Crystal & Space group & System & Method & Remark & Result \\
\hline
Pr2CuO4 & No. 139 & (1 0 0) face, film 3.9 angstroms in thickness & PBEsol & - & electronic DOS in a window of about ±0.2 eV centered on the Fermi energy 1.839 states/eV per atom; electron spin polarization in an energy window around EF 98.48 %; largest local magnetic moment (spin contribution) 1.499 Bohr magnetons \\
Ca6Mg2O & Fm-3m & N substituting for O, 1 in 4 & MACE-MPA-0 (machine-learned potential) & - & substitution energy E_sub 2.94 eV \\
LaVO4 & No. 88 & (0 0 1) face, film 14.8 angstroms in thickness & HSE06 & - & CBM depth below vacuum 3.20 eV \\
FeCo3Ni2 & No. 12 & - & r2SCAN & - & net spin moment 1.59 μ_B/atom \\
AgCuFe2O4 & No. 187 & neutral Ag on the Fe site, supercell of 32 atoms & r2SCAN+rVV10 & - & largest local magnetic moment (spin contribution) 4.048 Bohr magnetons \\
HfTaNbWSi2 & No. 8 & - & r2SCAN & - & volume per atom 16.2 Å3/atom \\
TiVGe & No. 62 & (1 0 0) face, film 6.6 angstroms in thickness & r2SCAN & - & mean nearest-neighbor separation 2.532 Å; slab thickness d between the centres of the outermost atoms 5.322 Å; minimum distance between any two atoms 2.457 Å \\
CoRe2O8 & No. 164 & two-dimensional structure, 2-layer & r2SCAN+rVV10 & - & mean nearest-neighbor separation 1.759 Å; height difference Δz between the highest and lowest atoms 12.93 Å; average layer-to-layer distance 6.045 Å \\
V3PO7 & No. 160 & (11-20) face, film 4.0 angstroms in thickness & PBEsol & - & largest local magnetic moment (spin contribution) 1.776 Bohr magnetons \\
RbMo3Se3 & No. 176 & (10-10) face, film 8.0 angstroms in thickness & r2SCAN+D3(BJ) & - & calculated band gap 0.00 eV \\
Nb2VPd9 & No. 123 & neutral Pd vacancy (site 1 of 4), supercell of 24 atoms & r2SCAN & doubtful & electronic DOS in a window of about ±0.4 eV centered on the Fermi energy 0.662 states/eV per atom; electron spin polarization in an energy window around EF 27.00 % \\
NiPS & P21/c & - & HSE06 & doubtful: it includes the strain energy of another functional's geometry & formation energy -0.36 eV/atom \\